Calculated properties

crystal; system; theory; remark; result
Ga-substituted anatase TiO2 with 2 Ga on the Ti sublattice and 1 vacancy on the O sublattice per 8 f.u.; lowest arrangement found, stress-free, space group C2/m, the ideal anatase cell's axes a ≤ b, single domain at 0 K and fixed strain; r2SCAN+rVV10 with PBEsol's Born charges and ε∞; "this method missed its lab check; the anatase cell is probably only metastable"; "avg. static dielectric constant κ 21.0; total (electronic + ionic) dielectric constant along a 20.8; static κ along the b axis 24.3; c-axis static dielectric constant 18.1"
Al-substituted anatase TiO2 with 4 Al on the Ti sublattice and 2 vacancies on the O sublattice per 16 f.u.; lowest arrangement found, stress-free, space group P-1, the ideal anatase cell's axes a ≤ b, single domain at 0 K and fixed strain; r2SCAN+rVV10 with PBEsol's Born charges and ε∞; "this method missed its lab check; a lower form of the anatase cell exists"; "avg. static dielectric constant κ 18.6; total (electronic + ionic) dielectric constant along a 17.5; static κ along the b axis 21.1; c-axis static dielectric constant 17.3"
Y/Ta co-doped tetragonal ZrO2 (P42/nmc) with 12.5% Y and 12.5% Ta on the cation sites; stress-free, one quasi-random Zr24Y4Ta4O64 cell; DFT-PBEsol; the same calculation in r2SCAN+rVV10 missed its lab check; "mean static relative permittivity at constant strain 37.8; lowest principal static dielectric constant at constant strain 25.5; intermediate principal component of the static permittivity tensor (clamped) 43.4; greatest principal value of the static relative permittivity tensor at zero strain change 44.4"
La-doped tetragonal (P42/nmc) HfO2 with La on 6.25% of cation sites and compensating vacancies on 1.56% of O sites; stress-free, one quasi-random Hf30La2O63 cell; DFT (LDA); "the same calculation in r2SCAN+rVV10 missed its lab check; the tetragonal cell is distorted, and is tetragonal only on average"; "mean static relative permittivity at constant strain 33.9; lowest principal static dielectric constant at constant strain 24.3; intermediate principal component of the static permittivity tensor (clamped) 30.7; greatest principal value of the static relative permittivity tensor at zero strain change 46.5"
Ti-site co-substituted SrTiO3 perovskite (1 Mg + 2 Nb, 8-f.u. cell); lowest arrangement found, stress-free, space group P1, pseudocubic axes a ≤ b ≤ c, single domain at 0 K and fixed strain; DFT (LDA); "the same calculation in r2SCAN+rVV10 missed its lab check; functionals disagree over twofold along one direction; the cell is polar, so this may be a frozen ferroelectric's response; omits the quantum motion that keeps real SrTiO3 non-polar"; "avg. static dielectric constant κ 231; total (electronic + ionic) dielectric constant along a 304; static κ along the b axis 320; c-axis static dielectric constant 68.7"
aluminum and cerium co-doped monoclinic ZrO2 (P21/c) on 6.25% and 3.12% of cation sites respectively, with 1.56% of O sites vacant for charge compensation; stress-free, one quasi-random Zr29Al2CeO63 cell; DFT (LDA); -; "mean static relative permittivity at constant strain 20.1; lowest principal static dielectric constant at constant strain 17.1; intermediate principal component of the static permittivity tensor (clamped) 21.2; greatest principal value of the static relative permittivity tensor at zero strain change 21.9"
Fe-doped tetragonal (P42/nmc) ZrO2 with Fe on 18.8% of cation sites and compensating vacancies on 4.69% of O sites; stress-free, one quasi-random Zr26Fe6O61 cell; DFT-HSE06; "the same calculation in r2SCAN+rVV10 missed its lab check; the tetragonal cell is distorted, and is tetragonal only on average"; "mean static relative permittivity at constant strain 33.9; lowest principal static dielectric constant at constant strain 24.7; intermediate principal component of the static permittivity tensor (clamped) 34.7; greatest principal value of the static relative permittivity tensor at zero strain change 42.3"
rutile-based superlattice of TiO2 and SiO2 layered parallel to the (100) plane; 3 and 1 cation planes in turn, stress-free, space group P2/m, the ideal rutile cell's axes, single domain at 0 K and fixed strain; DFT-PBEsol; "the same calculation in r2SCAN+rVV10 missed its lab check; undoped rutile TiO2 comes out much too soft"; "avg. static dielectric constant κ 117; out-of-plane ε_s 49.0; total (electronic + ionic) dielectric constant along a 49.2; static κ along the b axis 55.9; c-axis static dielectric constant 245"
monoclinic ZrO2, space group P21/c, doped with lanthanum (12.5% of cation sites) and containing 3.12% compensating oxygen vacancies; clamped to the polar phase's (001) plane at +2% biaxial strain, in its own lowest orientation, one quasi-random Zr28La4O62 cell; DFT-r2SCAN; not checked against measurements; "mean static relative permittivity at constant strain 21.5; strain-clamped static permittivity along the film normal, with both the long axis and the twofold axis in the plane of the film 24.0; mean high-frequency relative permittivity 4.74; lowest principal static dielectric constant at constant strain 18.6; intermediate principal component of the static permittivity tensor (clamped) 21.9; greatest principal value of the static relative permittivity tensor at zero strain change 24.0"
SrTiO3 in the perovskite structure with 1 Ta and 1 N substituting for Ti and O, respectively, per 8 f.u.; lowest arrangement found, stress-free, space group P1, pseudocubic axes a ≤ b ≤ c, single domain at 0 K and fixed strain; DFT (LDA); "the same calculation in r2SCAN+rVV10 missed its lab check; a very soft mode makes the permittivity uncertain along one axis; the cell is polar, so this may be a frozen ferroelectric's response; omits the quantum motion that keeps real SrTiO3 non-polar"; "avg. static dielectric constant κ 324; total (electronic + ionic) dielectric constant along a 377; static κ along the b axis 404; c-axis static dielectric constant 190"
Ni-doped tetragonal (P42/nmc) Hf0.5Zr0.5O2 with Ni on 6.25% of cation sites and compensating vacancies on 3.12% of O sites; stress-free, one quasi-random Hf15Zr15Ni2O62 cell; DFT-r2SCAN; "the same calculation in r2SCAN+rVV10 missed its lab check; the tetragonal cell is distorted, and is tetragonal only on average"; "mean static relative permittivity at constant strain 31.6; lowest principal static dielectric constant at constant strain 19.9; intermediate principal component of the static permittivity tensor (clamped) 30.7; greatest principal value of the static relative permittivity tensor at zero strain change 44.2"
Al- and F-doped o-HfO2 (Pca2₁), Al on 12.5% of cation sites and F on 6.25% of anion sites; stress-free, one quasi-random Hf28Al4O60F4 cell; DFT-HSE06; a more distorted form of the stress-free polar phase is lower; "mean static relative permittivity at constant strain 22.3; clamped static relative permittivity along a (long axis) 17.9; ε_22^S (static) 21.9; static dielectric tensor component ε_33 at fixed strain, with 3 along the polar axis c 27.0"
RP-structured Ca2TiO4; (001) film at +2% biaxial strain, space group P42/ncm, the ideal Ruddlesden-Popper cell's axes a ≤ b, single domain at 0 K and fixed strain; DFT-PBEsol; the same calculation in r2SCAN+rVV10 missed its lab check; "avg. static dielectric constant κ 221; static k value in the film thickness direction 18.4; total (electronic + ionic) dielectric constant along a 322; static κ along the b axis 322; c-axis static dielectric constant 18.4"
Hf0.5Zr0.5O2 (polar orthorhombic Pca2₁) doped with Sc on 6.25% of the cation sublattice and charge-balanced by vacancies on 1.56% of O sites; (111) film at -1% biaxial strain, one quasi-random Hf15Zr15Sc2O63 cell; DFT-PBEsol; not checked against measurements; "mean static relative permittivity at constant strain 23.2; out-of-plane static relative permittivity of the film, strain-clamped 23.6; mean high-frequency relative permittivity 5.28; clamped static relative permittivity along a (long axis) 20.4; ε_22^S (static) 24.8; static dielectric tensor component ε_33 at fixed strain, with 3 along the polar axis c 24.5"
Ruddlesden-Popper Ca2ZrO4; (001) film at -2% biaxial strain, space group Pbca, the ideal Ruddlesden-Popper cell's axes a ≤ b, single domain at 0 K and fixed strain; r2SCAN+rVV10 with PBEsol's Born charges and ε∞; not checked against measurements; "avg. static dielectric constant κ 20.3; static k value in the film thickness direction 15.9; total (electronic + ionic) dielectric constant along a 22.5; static κ along the b axis 22.5; c-axis static dielectric constant 15.9"
tetragonal (P42/nmc) HfO2 with Y on 12.5% of the cation sites and Ta on 12.5% of the cation sites; stress-free, one quasi-random Hf24Y4Ta4O64 cell; DFT-PBEsol; "the same calculation in r2SCAN+rVV10 missed its lab check; the tetragonal cell is distorted, and is tetragonal only on average; functionals disagree widely"; "mean static relative permittivity at constant strain 42.4; lowest principal static dielectric constant at constant strain 25.9; intermediate principal component of the static permittivity tensor (clamped) 44.4; greatest principal value of the static relative permittivity tensor at zero strain change 57.0"